Computed values

formula, symmetry, functional, R(450 nm) [%], R(550 nm) [%], R(633 nm) [%], R(650 nm) [%]
Ru3Si, P4/mmm, r²SCAN, 63, 56, 66, 67
Ac3GeSe2, Immm, r2SCAN+rVV10, 26, 25, 26, 26
CuZn5, Pmma, r²SCAN, 73, 71, 67, 66
orthorhombic AgAl6Ga3, "Cmc21, orthorhombic", r²SCAN, 85, 85, 85, 85
ScHfFe2, Fm-3m, r²SCAN, 44, 55, 59, 58
orthorhombic AlCu9Sr2, "Cmmm, orthorhombic", r²SCAN, 55, 66, 72, 74
orthorhombic Al2ErNi, "Cmcm, orthorhombic", r²SCAN, 53, 53, 56, 57
tetragonal In4SnSr5, "P4/mmm, tetragonal", r²SCAN, 59, 51, 67, 68